Computed values

GaN, N_i-Al_Ga complex, charge +1, spin 1, about Cs symmetry, nucleus: Ga with 4 N at 1.92 to 1.95 Å, 4.56 Å from the atom with the most spin, mean of 2 alike / DD-PBE0 on HSE06 geometries / ⁶⁹Ga quadrupolar coupling constant C_Q -7.15 MHz / site spin magnetisation (Voronoi-cell integration) 0.003 electrons